{"compound": "CsNCO", "space_group": "R3m", "method": "HSE06 hybrid DFT", "formation energy [eV atom⁻¹]": -1.03}
{"compound": "Li5Cl4F", "space_group": "R-3m, #166", "method": "PET-MAD-S 1.6 (machine-learned potential)", "formation energy [eV atom⁻¹]": -2.23}
{"compound": "OsNi5", "space_group": "Cmmm, #65", "method": "HSE06 hybrid DFT", "formation energy [eV atom⁻¹]": 0.33}
{"compound": "In2Al2PSb2As", "space_group": "Pmm2", "method": "DFT (PBEsol)", "formation energy [eV atom⁻¹]": -0.17}
{"compound": "ordered Sn0.1Ge0.3Si0.6", "space_group": "I-4m2, #119", "method": "DFT (PBEsol)", "formation energy [eV atom⁻¹]": 0.06}
{"compound": "Hf2Pd3Pt3", "space_group": "Fmmm, #69", "method": "optB86b-vdW", "formation energy [eV atom⁻¹]": -1.02}
{"compound": "Ru5Ga", "space_group": "Cmmm, #65", "method": "optB88-vdW", "remark": "doubtful: it includes the strain energy of another functional's geometry", "formation energy [eV atom⁻¹]": 0.08}
{"compound": "NiAu2In", "space_group": "P4/mmm", "method": "r2SCAN meta-GGA", "formation energy [eV atom⁻¹]": -0.07}